Calculated properties

crystal  symmetry  case  functional  defect's donor level, below the conduction-band bottom [eV]  defect's acceptor level, above the valence-band top [eV]  defect's deepest level, from the nearer band edge [eV]  peak energy of the acceptor's emission [eV]  defect's classical barrier to capture [eV]
PtSbSiS4Br3  P-1  B on Si's site  r²SCAN+rVV10, against HSE06's band edges  1.68  1.16  1.01  0.83  0.52